{"compound": "a-In–Ga–Zn–O with cation ratio In:Ga:Zn = 2:1:1", "system": "In atom (bonded to 6 O; to 5 O without the defect; 3.33 Å from the defect) at an O vacancy with one H 3.1 Å away (charge -1; as H on metal; the missing O was bonded to 1 Ga and 2 Zn; the metals nearest to the vacant site are Zn at 1.6 Å, Ga at 1.6 Å, Zn at 2.2 Å, Zn at 2.6 Å and In at 3.3 Å)", "method": "LAK on r²SCAN geometries", "remark": "such values missed their lab check, which had only other elements; a learned potential made the glass; the structure isn't a minimum in HSE06; it may ionize in a larger cell; metals trap two of the electrons, and in HSE06 such forms are almost never as stable as charge +1; the sign means little, as η is near 1", "nuclear quadrupole interaction constant C_Q(¹¹⁵In) [MHz]": -169}
{"compound": "wurtzite GaN", "system": "In_Ga-B_Ga associate, charge state +1, total spin 1/2, approximate point group C1", "method": "HSE", "total spin population on the B atoms [electrons]": 0.00, "total spin population on the Ga atoms [electrons]": -0.01, "total spin population on the In atoms [electrons]": 0.00, "total spin population on the N atoms [electrons]": 1.01}
{"compound": "Mo2C", "space_group": "Pbcn", "system": "Au on C's site", "method": "RPBE on r²SCAN geometries", "remark": "not checked against measurements", "defect formation energy of dissolved Au, carbon chemical potential from diamond, Au from its bulk [eV]": 6.69}
{"compound": "intergranular diffusion of P along the Σ5 (210)[001] symmetrical tilt boundary in fcc Rh", "method": "RPBE", "remark": "the same calculation in r2SCAN missed its lab check", "segregation energy, E_seg, with respect to the most stable bulk site in Rh (negative for attraction) [eV]": -1.85}
{"compound": "gas-phase ligand exchange Rh(Me-amd)(CO)2 + Zn(C2H5)2 → Rh(C2H5)(CO)2 + Zn(Me-amd)(C2H5)", "system": "Me-amd: N,N'-dimethylacetamidinate", "method": "r²SCAN-D4//ωB97X-D3(BJ)", "remark": "not checked against measurements; the saddle lies below the separated products", "activation enthalpy at 298 K relative to the separated reactants on the singlet surface [kJ mol⁻¹]": -12.0}
{"compound": "amorphous oxide of Ga and Zn in the atomic ratio 2:1", "system": "O atom (bonded to 3 Ga; 3.70 Å from the defect) at an O vacancy holding one H (charge -1; as H on metal; the missing O was bonded to 2 Ga and 1 Zn; nearest metals Ga at 1.6 Å, Zn at 1.8 Å, Ga at 3.1 Å, Zn at 3.4 Å and Ga at 3.5 Å)", "method": "LAK on r²SCAN geometries", "remark": "such values missed their lab check; a learned potential made the glass; metals trap two of the electrons", "electric quadrupole coupling constant C_Q of the O-17 nucleus [MHz]": 4.54}
{"compound": "intermediate in the aqueous cleavage of the Ge-O bond of Ge(GeH3)(OH)2-OGeH3 (a cluster model of germanium's native oxide) by acid hydrolysis with H3O⁺", "system": "3 further explicit waters, etchant at 1 mol/L, associative path; at this point: adduct", "method": "B3LYP-D4/C-PCM", "length of the Ge–O bond to the leaving group [angstrom]": 1.964}
{"compound": "rutile GeO2", "system": "H_i-N_O associate, charge +1, Cs symmetry, local vibrational mode: the 3rd highest of 3, a bend or wag of H across its bond to O", "method": "r²SCAN", "harmonic wavenumber ν̃ [cm-1]": 935, "ω_harm (¹⁶O→¹⁸O, one O at 0.99 Å from defect H) [cm-1]": 931}
{"compound": "hydroxylated rutile SnO2(110) slab, 4.7 terminal OH and 4.7 μ-OH per nm²", "system": "surface Sn atom (bonded to 5 O, and to S of the adsorbate; 1.9 Å below the adsorbate-free surface's top heavy atom) beside the adsorbed product of the step OH* + H2S → SH* + H2O, adsorbate coverage of 0.78 per nm²", "method": "HSE06 ΔSCF on r²SCAN+rVV10 geometries", "remark": "its lab check passed, but had no case like this; the product may have lower forms", "binding energy offset of the tin 3d5/2 photoemission peak from the substrate's own peak [eV]": 0.04}
{"compound": "As vacancy in the interfacial region of pseudomorphic In0.5Ga0.5As on InP(001)", "system": "In0.5Ga0.5As side of interface 1, d = 0.8 Å", "method": "HSE", "remark": "one site in one model; one charge is only metastable; this method missed its lab check", "-1/-2 trap level above the In0.5Ga0.5As valence band edge [eV]": 1.10, "-2/-3 trap level above the In0.5Ga0.5As valence band edge [eV]": 1.24}
{"compound": "Zn on Hf's site near the interface of amorphous HfO2 on amorphous InGa3Zn2O8", "system": "1.7 Å into the amorphous HfO2 from interface 1, at a site bonded to 6 O, Fermi level at the VBM of amorphous InGa3Zn2O8, against hcp Zn and hcp Hf", "method": "HSE", "remark": "one site in one model; a hybrid's energy for a metal is a doubtful reference; not checked against measurements", "defect formation energy in charge state 0 [eV]": 8.43}
{"compound": "the aqueous cleavage of the Si-N bond of Si(NH2)2(OH)-NHSiH3 (a cluster model of silicon nitride) by F⁻", "system": "4 further explicit waters, etchant at 1 mol/L, associative path", "method": "PBE0-D3(BJ)/SMD//B3LYP-D4", "remark": "this method missed its lab check; the change with temperature is unreliable; ωB97M-V's Si-N barriers are far below those from measured etch rates", "log10 of the Eyring rate constant per bond (s⁻¹) at 80 °C and 1 M etchant": 2.8}
{"compound": "CH3OH* → CH2OH* + H* on Ru(10-15) with 2.4 nm⁻² of preadsorbed N,N'-dimethylacetamidinate", "system": "1.69 nm² cell, Me-amd: N,N'-dimethylacetamidinate", "method": "optB88-vdW//rev-vdW-DF2", "remark": "the same calculation in rev-vdW-DF2 missed its lab check on clean surfaces' barriers; the clean surface's cell may differ in width", "ΔΔE_TS (covered − clean, each vs. gas phase) [eV]": 0.48}
{"compound": "B1 MgO", "system": "Sc_Mg-N_O associate, lowest-energy structure taken separately for each charge", "method": "HSE", "remark": "the pair may not be bound; the supercell may bias an open shell's anisotropy; not checked against measurements", "thermodynamic transition level ε(+2/+1) relative to the valence band maximum at a hydrostatic volumetric strain of -1.5% [eV]": 0.367, "thermodynamic transition level ε(+2/+1) relative to the valence band maximum at a hydrostatic volumetric strain of +1.5% [eV]": 0.464, "ε(+2/+1) − E_VBM at -2% (001) biaxial strain, lowest-energy orientation [eV]": 0.263, "ε(+2/+1) − E_VBM at +2% (001) biaxial strain, lowest-energy orientation [eV]": 0.480, "CTL (+2/+1) from the valence band edge at -1% strain, [110] uniaxial loading, most favourable orientation [eV]": 0.338, "CTL (+2/+1) from the valence band edge at +1% strain, [110] uniaxial loading, most favourable orientation [eV]": 0.367}
{"compound": "SiH2I2(ads) → SiHI2(ads) + H(ads) on Me-amd-precovered (3.2 nm⁻²) Co/Si-terminated CoSi(100)", "system": "1.56 nm² cell, Me-amd: N,N'-dimethylacetamidinate", "method": "RPBE//rev-vdW-DF2", "remark": "the layer has a lower arrangement that the search missed; the barrier may be too low, as DFT didn't follow the whole path; any barrier to entering the layer is left out", "saddle-point energy with respect to the gaseous reactant [eV]": 2.45}
{"compound": "β-phase Ga2O3 (C2/m) at a doping level of 1.6×10²¹ cm⁻³ (Ta substituting for 4.17% of the Ga atoms)", "system": "neutral dopant in a periodic supercell, site coordinated by 6 O, undoped r2SCAN lattice parameters, Cs site symmetry, without SOC", "method": "HSE06 on r²SCAN geometries", "remark": "not checked against measurements", "Fermi energy above the conduction band edge for jellium doping of the pure host to the same electron density [eV]": 1.434}